First-principles data

Sc6Au5Ga (Cmmm, #65) / MACE-MPA-0 (machine-learned potential) / bulk elastic modulus: 83 GPa
Pt8Te(001) surface (I4/mmm, #139), 7.9 Å thick film / mBEEF / mean density of states in a window of roughly ±0.2 eV centred on E_F: 1.111 states/eV per atom
FePt3Cu2(010) surface (Cmmm, #65), 17.5 Å thick film / WC (remark: doubtful: it includes the strain energy of another functional's geometry) / E_surf: 2.29 J m-2
FeCo4Ni(11-20) surface (P3m1, #156), 7.4 Å thick film / PET-OMat-S (machine-learned potential) / E_surf: 2.49 J m-2
Ti3Rh (Cmcm), Ta substituting for Ti (site 1 of 2), 1 in 24 / BEEF-vdW / mean density of states in a window of roughly ±0.4 eV centred on E_F: 1.062 states/eV per atom
Ga5NPAs3 (Cm), (010) surface, 5.7 Å film / SG4 (remark: doubtful: it includes the strain energy of another functional's geometry) / E_surf: 0.71 J m-2
ordered In0.625Ga0.375P0.5As0.5 (Cm, #8), neutral Ga_In center (site 2 of 5), 32 atoms/cell / DFT (LDA) / theoretical HOMO-LUMO gap: 0.000 eV
ordered ZnS0.375Se0.5Te0.125 (P3m1, #156), In_Zn center (site 2 of 8), substituted fraction x = 1/24 / DFT-r2SCAN / a-axis length: 3.989 angstrom / c-axis lattice parameter: 26.27 angstrom / average nearest-neighbor distance at the 4-coordinate dopant site: 2.714 angstrom / relative change in volume per atom: 1.834 %
Cu2HfS2Se(001) surface (C2/m, #12), 19.9 Å thick film / SevenNet-0 (machine-learned potential) / E_surf: 0.30 J m-2
LuSbI6 (C2) / MACE-MPA-0+D3(BJ) (machine-learned potential) / bulk elastic modulus: 10 GPa
YAuCuSi2, (100) film, about 10 Å thick, with Cd for the outermost Au / DFT-r2SCAN / work function: 4.43 eV
ordered Ga0.2Al0.8As0.2Sb0.8 (R3m, #160) / HISS / conduction-band effective mass: 0.09 m₀